Computed values

compound & space group & case & functional & remark & result \\
\hline
NiAg2Cu5 & Pmmm & neutral C interstitial, 32-atom cell & TM & - & DOS within ~0.4 eV of EF 0.375 states/eV per atom \\
hexagonal tantalum diboride & - & vanadium dopant on a Ta site, 1 in 8 & hybrid DFT (HSE06) & - & DOS within ~0.4 eV of EF 0.272 states/eV per atom \\
orthorhombic Pd2B & Pnnm & Cd_Pd, 1 in 16 & mBEEF & - & DOS within ~0.4 eV of EF 0.237 states/eV per atom \\
rhombohedral Mo2W3Nb2 & R-3m & neutral Mo_Nb, 28-atom cell & DFT (LDA) & - & DOS within ~0.4 eV of EF 0.473 states/eV per atom \\
tetragonal Al5CoIr4 & P4/mmm & - & DFT (r2SCAN) & - & DOS within ~0.4 eV of EF 0.194 states/eV per atom; spin polarization near the Fermi level 29.05 %; maximum local spin moment 0.803 μ_B \\
tetragonal Al3InAg12 & P4/mmm & neutral Va_Ag (site 1 of 5), 32-atom cell & r2SCAN+D4+SOC & - & DOS within ~0.4 eV of EF 0.310 states/eV per atom \\
trigonal GaMnMoN & P-3m1 & neutral Mo_Mn, 32-atom cell & DFT (LDA) & - & DOS within ~0.4 eV of EF 0.640 states/eV per atom; spin polarization near the Fermi level -24.16 %; total spin magnetic moment of the cell 13.73 μ_B; maximum local spin moment 2.300 μ_B \\
Ba6Bi3O2 & I4/mmm & neutral O interstitial, 33-atom cell & DFT (PBEsol) & - & DOS within ~0.4 eV of EF 0.610 states/eV per atom \\
monoclinic Ti6CN3 & P21/m & - & DFT (r2SCAN) & - & DOS within ~0.4 eV of EF 0.439 states/eV per atom \\
tetragonal Al6VTa & P4/mmm & - & DFT (r2SCAN) & - & DOS within ~0.4 eV of EF 0.196 states/eV per atom \\
Mg5Pt3 & P-1 & neutral Pt vacancy (8-fold site), 32-atom cell & DFT (PBEsol) & - & DOS within ~0.4 eV of EF 0.349 states/eV per atom \\
Sc2Mn3Fe & P63/mmc & neutral Mn-on-Fe antisite, 36-atom cell & hybrid DFT (HSE06) & - & DOS within ~0.4 eV of EF 0.649 states/eV per atom; spin polarization near the Fermi level -67.82 %; total spin magnetic moment of the cell 41.53 μ_B; maximum local spin moment 3.664 μ_B \\
Sr3Cu2O5 & Immm & F substituting for O (site 2 of 3), 1 in 25 & r2SCAN+D4 & - & DOS within ~0.4 eV of EF 0.191 states/eV per atom \\
orthorhombic Ga4AgCuVZr & Pmm2 & - & DFT (r2SCAN) & doubtful: the cells may be in different spin or electronic states, so their differences needn't come from the stated change & DOS within ~0.4 eV of EF 0.579 states/eV per atom; formation energy referenced to the P4mm phases of ZrVCu2Ga4 and ZrVAg2Ga4 34.15 meV atom⁻¹ \\
trigonal Ga3NiY3Si2 & P31m & neutral Va_Si, 27-atom cell & SOGGA11 & - & DOS within ~0.4 eV of EF 0.441 states/eV per atom \\
palladium & - & Ta_Pd, 6.25% Ta & r2SCAN+D3(BJ)-ATM & - & DOS within ~0.4 eV of EF 1.151 states/eV per atom \\